{"compound": "La2Au2AlInGa4", "space_group": "Pmm2", "system": "2 + 2 superlattice", "method": "HISS", "computed band gap [eV]": 0.00}
{"compound": "FeRuN₄", "space_group": "P2₁2₁2", "system": "2/2 SL", "method": "DFT (PBEsol)", "computed band gap [eV]": 0.00}
{"compound": "Zr₂TiSnS₂Se₆", "space_group": "Cm", "system": "1/1 SL", "method": "HSE06+D3(BJ)", "computed band gap [eV]": 0.35}
{"compound": "Zr₂Mn₂Zn₆CuHg", "space_group": "R3m", "system": "2/2 SL", "method": "DFT (PBEsol)", "computed band gap [eV]": 0.00}